| Formula | Symmetry | Functional | Result |
|---|---|---|---|
| CaGa2Al2 | I4/mmm | r2SCAN | Ca RMS displacement per axis at 0 K 0.056 angstrom; Ga RMS displacement per axis at 0 K 0.045 angstrom; Al RMS displacement per axis at 0 K 0.055 angstrom |
| Ag3NbSe2S2 | Cmm2, orthorhombic | r²SCAN+rVV10 | Ag RMS displacement per axis at 0 K 0.053 angstrom; Nb RMS displacement per axis at 0 K 0.037 angstrom; Se RMS displacement per axis at 0 K 0.047 angstrom; S RMS displacement per axis at 0 K 0.055 angstrom |
| BaSrAgBi | F-43m, cubic | r²SCAN+rVV10 | Ba RMS displacement per axis at 0 K 0.043 angstrom; Sr RMS displacement per axis at 0 K 0.050 angstrom; Ag RMS displacement per axis at 0 K 0.058 angstrom; Bi RMS displacement per axis at 0 K 0.038 angstrom |
| Sr2CoRuO6 | C2/m, monoclinic | r²SCAN+U | Sr RMS displacement per axis at 0 K 0.041 angstrom; Co RMS displacement per axis at 0 K 0.038 angstrom; Ru RMS displacement per axis at 0 K 0.029 angstrom; O RMS displacement per axis at 0 K 0.059 angstrom |
| Ba2Zn7F18 | P-1, triclinic | r2SCAN | Ba RMS displacement per axis at 0 K 0.040 angstrom; Zn RMS displacement per axis at 0 K 0.043 angstrom; F RMS displacement per axis at 0 K 0.064 angstrom |
| Y2Zr2O7 | Fd-3m | r2SCAN | Y RMS displacement per axis at 0 K 0.042 angstrom; Zr RMS displacement per axis at 0 K 0.033 angstrom; O RMS displacement per axis at 0 K 0.059 angstrom |
| Sr3Ga3Ge2NbO14 | P321, trigonal | r2SCAN | Sr RMS displacement per axis at 0 K 0.041 angstrom; Ga RMS displacement per axis at 0 K 0.038 angstrom; Ge RMS displacement per axis at 0 K 0.037 angstrom; Nb RMS displacement per axis at 0 K 0.034 angstrom; O RMS displacement per axis at 0 K 0.059 angstrom |
| full-Heusler Fe2TaAl | Fm-3m, cubic | r2SCAN | Fe RMS displacement per axis at 0 K 0.035 angstrom; Ta RMS displacement per axis at 0 K 0.025 angstrom; Al RMS displacement per axis at 0 K 0.044 angstrom |
| InCrSbO6 | P42nm, tetragonal | r²SCAN+U | In RMS displacement per axis at 0 K 0.032 angstrom; Cr RMS displacement per axis at 0 K 0.035 angstrom; Sb RMS displacement per axis at 0 K 0.029 angstrom; O RMS displacement per axis at 0 K 0.054 angstrom |
| MnAu4 | I4/m, tetragonal | r2SCAN | Mn RMS displacement per axis at 0 K 0.047 angstrom; Au RMS displacement per axis at 0 K 0.034 angstrom |
| K3TaS4 | Pnma, orthorhombic | r²SCAN+rVV10 | K RMS displacement per axis at 0 K 0.069 angstrom; Ta RMS displacement per axis at 0 K 0.037 angstrom; S RMS displacement per axis at 0 K 0.064 angstrom |
| P2S7 | P21/c, monoclinic | r²SCAN+rVV10 | P RMS displacement per axis at 0 K 0.054 angstrom; S RMS displacement per axis at 0 K 0.064 angstrom |
| Fe(AsF3)2(AsF6)2 | P21/c, monoclinic | r²SCAN+U+rVV10 | Fe RMS displacement per axis at 0 K 0.049 angstrom; As RMS displacement per axis at 0 K 0.049 angstrom; F RMS displacement per axis at 0 K 0.073 angstrom |
| C10H18N2O6Zn2 | P21/c, monoclinic | r²SCAN+rVV10 | N RMS displacement per axis at 0 K 0.055 angstrom; H RMS displacement per axis at 0 K 0.130 angstrom; Zn RMS displacement per axis at 0 K 0.047 angstrom; C RMS displacement per axis at 0 K 0.062 angstrom; O RMS displacement per axis at 0 K 0.070 angstrom |
| Sr3Cr2O6 | I4/mmm | r²SCAN+U | Sr RMS displacement per axis at 0 K 0.039 angstrom; Cr RMS displacement per axis at 0 K 0.036 angstrom; O RMS displacement per axis at 0 K 0.060 angstrom |
| Ca3Ga2N4 | C2/m, monoclinic | r2SCAN | Ca RMS displacement per axis at 0 K 0.046 angstrom; Ga RMS displacement per axis at 0 K 0.038 angstrom; N RMS displacement per axis at 0 K 0.056 angstrom |